Calculated properties

r2SCAN+rVV10 gives MgHgSe<sub>2</sub> in I-42d a formation enthalpy of -0.8 eV per atom.
r2SCAN+U gives Li9Mn10O20 in P1 a formation enthalpy of -2.1 eV per atom.
r2SCAN gives Ba<sub>2</sub>Mn<sub>2</sub>O<sub>5</sub> in Imma a formation enthalpy of -2.5 eV per atom.
r2SCAN gives K2Na4Be2O5 in P42/mnm a formation enthalpy of -1.9 eV per atom.
r2SCAN predicts that CsTa(PO₄)₂ in P-3m1 has a formation enthalpy of -2.7 eV per atom.
OFR2 predicts that L21 Fe<sub>2</sub>TiGa has a formation enthalpy of -0.3 eV per atom.
r2SCAN gives Cs<sub>2</sub>AgF<sub>6</sub> in I4/mmm a formation enthalpy of -2.0 eV per atom.
HSE06 gives Bi<sub>3</sub>SbS<sub>6</sub> in P2<sub>1</sub>/m a formation enthalpy of -0.3 eV per atom.
r2SCAN predicts that pyrite-type nickel disulphide in Pa-3 has a formation enthalpy of -0.4 eV per atom. Experimentally, it has a formation enthalpy of -34 kcal/mol, or -0.491 eV/atom (298 K).
r2SCAN predicts that RhSb in Pnma has a formation enthalpy of -0.5 eV per atom.
r2SCAN+D4 gives IrSbTe in P2<sub>1</sub>3 a formation enthalpy of -0.5 eV per atom.
r2SCAN gives Zr2CoSi2 in C2/m a formation enthalpy of -0.9 eV per atom.